Calculated properties

According to r2SCAN+D3(BJ)-ATM, Mg4Pd3Au (space group R-3m) has a density of states within about 0.2 eV of the Fermi energy of 0.317 states/eV per atom.
At the DFT-PBEsol level, a (110)-oriented intermetallic Y4RuNi3 surface (space group No. 123) (slab thickness = 4.7 Å) shows a density of states within about 0.2 eV of the Fermi energy of 0.843 states/eV per atom.
According to DFT (r2SCAN), a (100)-oriented intermetallic MgLaPd2Zn surface (space group No. 119) (slab thickness = 6.0 Å) has a density of states within about 0.2 eV of the Fermi energy of 0.368 states/eV per atom.
At the DFT-PBEsol level, a (101)-oriented intermetallic Ti2Co2Pd surface (space group No. 127) (slab thickness = 6.6 Å) shows a density of states within about 0.2 eV of the Fermi energy of 0.904 states/eV per atom.
At the DFT-PBEsol level, the (10-10) surface of Mg2Ir3Sb (space group P-3m1) (15.3 Å film) shows a density of states within about 0.2 eV of the Fermi energy of 0.378 states/eV per atom.
According to DFT-PBEsol, a slab model of the (110) surface of C1 Hf1 Si1 Zr1 (around 12 Å in thickness, indices relative to the ordered structure's axes) has a density of states within about 0.2 eV of the Fermi energy of 0.231 states/eV per atom.
At the hybrid DFT (HSE06) level, a slab model of the (0001) surface of intermetallic Mg2CuAl (slab thickness of about 13 Å, indexed in the ordered cell, Mg atoms nearest the surface replaced with Cd) shows a density of states within about 0.2 eV of the Fermi energy of 0.297 states/eV per atom.
At the rev-vdW-DF2 level, the niobium molybdenum selenide Nb2MoSe6 (space group No. 12) (remark: doubtful: the k-mesh, or the interpolation on it, may be too coarse) shows a density of states within about 0.2 eV of the Fermi energy of 0.321 states/eV per atom.
According to DFT (LDA), intermetallic Ti3Co2Au3 (space group No. 189) has a density of states within about 0.2 eV of the Fermi energy of 0.795 states/eV per atom.
At the DFT (r2SCAN) level, the (110) surface plane of hafnium tantalum carbide HfTaC2 (space group No. 129) (slab thickness = 6.8 Å) shows a density of states within about 0.2 eV of the Fermi energy of 0.244 states/eV per atom.
According to DFT (r2SCAN), a (010) film of Ni3AsS (about 13 Å thick (on the ordered crystal's own axes), with Te for the outermost S) has a density of states within about 0.2 eV of the Fermi energy of 0.670 states/eV per atom.
At the SG4 level, a (10-10)-oriented intermetallic Zr2V3Ru surface (space group No. 194) (slab thickness = 13.6 Å) shows a density of states within about 0.2 eV of the Fermi energy of 1.113 states/eV per atom.
According to HISS, intermetallic Ru3CuAl2 (space group No. 164) has a density of states within about 0.2 eV of the Fermi energy of 0.664 states/eV per atom.
According to DFT-PBEsol, a slab model of the (100) surface of strontium gold phosphide SrAuP (around 8 Å in thickness, indices relative to the ordered structure's axes) has a density of states within about 0.2 eV of the Fermi energy of 0.367 states/eV per atom.
At the hybrid DFT (HSE06) level, a (100)-oriented intermetallic MoSn5 surface (space group No. 140) (slab thickness = 7.1 Å) (remark: doubtful) shows a density of states within about 0.2 eV of the Fermi energy of 0.384 states/eV per atom.
According to hybrid DFT (HSE06), the (001) surface of Ba2AuO4 (space group I4/mmm) (6.4 Å film) has a density of states within about 0.2 eV of the Fermi energy of 0.051 states/eV per atom.
According to r2SCAN+SOC, a sheet of TaPtSe3Te (space group Cm) (1 layer) has a density of states within about 0.2 eV of the Fermi energy of 0.602 states/eV per atom.
At the HISS level, a (010)-oriented Ba6 F1 O5 surface (space group No. 12) (slab thickness = 5.8 Å) shows a density of states within about 0.2 eV of the Fermi energy of 0.311 states/eV per atom.
According to rVV10, a (110)-oriented L21 ScCu2Al surface (slab thickness = 6.5 Å) has a density of states within about 0.2 eV of the Fermi energy of 0.617 states/eV per atom.
According to HSEsol, the (010) surface of Ti3Ru3Ni2Al2 (space group Amm2) (6.2 Å film) has a density of states within about 0.2 eV of the Fermi energy of 0.518 states/eV per atom.
According to DFT-PBEsol, intermetallic Mn2Fe3Pt2Ni3 (space group No. 99) (remark: not the ground state) has a density of states within about 0.2 eV of the Fermi energy of 1.025 states/eV per atom, a spin polarization near the Fermi level of -2.79 %, a G_VRH of 107.6 GPa, an isotropic Young's modulus in the Voigt–Reuss–Hill (VRH) scheme of 268.5 GPa, an elastic tensor component C11 of 348.2 GPa and an elastic tensor component C12 of 16.14 GPa.
At the DFT (r2SCAN) level, the barium oxide Ba2O (space group No. 129) shows a density of states within about 0.2 eV of the Fermi energy of 0.586 states/eV per atom.
According to hybrid DFT (HSE06), intermetallic SrIrIn2 (space group No. 63) has a density of states within about 0.2 eV of the Fermi energy of 0.418 states/eV per atom.
At the hybrid DFT (HSE06) level, intermetallic V3Ru4Zn (space group No. 166) shows a density of states within about 0.2 eV of the Fermi energy of 0.589 states/eV per atom.